Simulation summary

- MgScAuPt (P4mm), on the lattice of MgScIrPt: DFT-PBEsol near-Fermi-level density of states (DOS, window half-width ≈ 0.2 eV) 0.410 states/eV per atom, Fermi-surface average of v_F 7.359 10⁵ m/s, direction-averaged Drude plasma frequency 6.614 eV, bare in-plane plasma frequency ω_p,ab 6.456 eV, unscreened plasma frequency along c 6.920 eV, ρ_0λ averaged over transport directions 9.185 10⁻¹⁶ Ω m²